[rev-vdW-DF2] Mo3 Te8 V1 in P6̄m2, (0001)-plane biaxial strain: +1.5%: average volume per atom = 25.7 Å³/atom
[PBEsol] H3 Lu1 O3 in P6₃, (112̄0)-plane biaxial strain: +3%: conduction-band effective mass = 0.46 m0